DFT results

MACE-MPA-0 (machine-learned potential) gives hexagonal Zr6TiTe2 (zirconium titanium telluride) (P-62m) a frequency of the lowest Γ-point optical mode (negative values denote imaginary frequencies) of 69.95 cm-1.